DFT results

Compound	Case	Theory	Remark	Result
a-InGaZnO (In:Ga:Zn = 2:1:1)	Zn atom (bonded to 4 O; 3.89 Å from the defect) at an O vacancy (charge +2; the missing O was bonded to 3 In and 1 Zn; nearest metals In at 2.1 Å, In at 2.4 Å, Zn at 2.5 Å, In at 2.8 Å and Zn at 3.1 Å)	LAK on r2SCAN geometries	such values missed their lab check; a learned potential made the glass; includes a lasting rearrangement of the glass; the sign means little, as η is near 1	⁶⁷Zn quadrupolar coupling constant C_Q -41.6 MHz
amorphous In-Ga-Zn oxide (In:Ga:Zn = 2:1:2)	Zn atom (with a share of the trapped electrons; neighbours O at 1.88, 2.03 and 2.26 Å; nearest metal Zn at 2.45 Å; 1.56 Å from the defect) at an O vacancy (charge 0; the missing O was bonded to 1 In and 3 Zn; nearest metals Zn at 1.5 Å, Zn at 1.6 Å, In at 2.0 Å, Zn at 3.1 Å and Ga at 3.6 Å)	HSE06 on r2SCAN geometries	such values missed their lab check; a learned potential made the glass; the sign means little, as η is near 1	⁶⁷Zn quadrupolar coupling constant C_Q -29.2 MHz; ηQ 0.89
amorphous indium zinc oxide with an atomic In:Zn ratio of 1:3	Zn atom (neighbours O at 1.96, 2.01 and 2.03 Å; H at 1.67 Å; nearest metal Zn at 2.83 Å; 1.67 Å from the defect) at an O vacancy holding one H (charge +1; as H on metal; the missing O was bonded to 1 In and 3 Zn; nearest metals Zn at 1.9 Å, Zn at 1.9 Å, Zn at 2.5 Å, In at 2.7 Å and In at 3.3 Å)	r2SCAN meta-GGA	such values missed their lab check; a learned potential made the glass; the structure isn't a minimum in HSE06	⁶⁷Zn quadrupolar coupling constant C_Q 16.7 MHz; ηQ 0.56
amorphous gallium zinc oxide with an atomic Ga:Zn ratio of 1:5	Zn atom (bonded to 4 O; 3.00 Å from the defect) at interstitial H (charge -1; as H on metal; nearest metals Zn at 1.6 Å, Zn at 2.7 Å, Zn at 2.8 Å, Zn at 3.0 Å and Zn at 3.2 Å)	HSE06 on r2SCAN geometries	such values missed their lab check; a learned potential made the glass; usually not the lowest form at this charge; includes a lasting rearrangement of the glass	⁶⁷Zn quadrupolar coupling constant C_Q 32.7 MHz
a-InGaZnO (In:Ga:Zn = 3:2:1)	Zn atom (bonded to 4 O at 1.94 to 2.01 Å), defect-free, quenched sample 2	r2SCAN meta-GGA	such values missed their lab check; a learned potential made the glass	⁶⁷Zn quadrupolar coupling constant C_Q -16.6 MHz; ηQ 0.83
low-density amorphous structure of InGaZnO₄ at 5.24 grams per cubic centimetre	Zn atom (bonded to 4 O; 3.39 Å from the defect) at interstitial H (charge -1; as H on metal; nearest metals Ga at 1.6 Å, Ga at 1.8 Å, Ga at 2.6 Å, Zn at 2.7 Å and Zn at 3.4 Å)	r2SCAN meta-GGA	such values missed their lab check; a learned potential made the glass; usually not the lowest form at this charge	⁶⁷Zn quadrupolar coupling constant C_Q -9.0 MHz; ηQ 0.39
amorphous indium zinc oxide with an atomic In:Zn ratio of 1:5	Zn atom (bonded to 4 O at 1.91 to 2.07 Å), defect-free, quenched sample 2	HSE06 on r2SCAN geometries	such values missed their lab check; a learned potential made the glass	⁶⁷Zn quadrupolar coupling constant C_Q 25.1 MHz
a-InGaZnO (In:Ga:Zn = 1:1:2)	Zn atom (bonded to 4 O at 1.94 to 2.03 Å), defect-free, quenched sample 5	r2SCAN with semicore states	such values missed their lab check; a learned potential made the glass	⁶⁷Zn quadrupolar coupling constant C_Q -21.5 MHz
amorphous indium zinc oxide with an atomic In:Zn ratio of 5:1	Zn atom (neighbours O at 1.84, 1.88 and 1.97 Å; nearest metal In at 3.20 Å; 3.71 Å from the defect) at interstitial H (charge +1; as a hydroxyl; nearest metals In at 2.4 Å, In at 2.5 Å, In at 2.6 Å, In at 2.8 Å and In at 3.3 Å)	HSE06 on r2SCAN geometries	such values missed their lab check; a learned potential made the glass	⁶⁷Zn quadrupolar coupling constant C_Q 55.8 MHz; ηQ 0.42
amorphous indium zinc oxide with an atomic In:Zn ratio of 2:1	Zn atom (bonded to 4 O at 1.90 to 2.14 Å), defect-free, quenched sample 1	LAK on r2SCAN geometries	such values missed their lab check; a learned potential made the glass	⁶⁷Zn quadrupolar coupling constant C_Q -25.2 MHz
a-InGaZnO (In:Ga:Zn = 1:1:4)	Zn atom (bonded to 5 O at 2.02 to 2.23 Å), defect-free, quenched sample 2	r2SCAN with semicore states	such values missed their lab check; a learned potential made the glass	⁶⁷Zn quadrupolar coupling constant C_Q 11.1 MHz
a-InGaZnO (In:Ga:Zn = 5:1:6)	Zn atom (bonded to 5 O at 1.89 to 2.49 Å), defect-free, quenched sample 3	r2SCAN meta-GGA	such values missed their lab check; a learned potential made the glass	⁶⁷Zn quadrupolar coupling constant C_Q 32.6 MHz; ηQ 0.42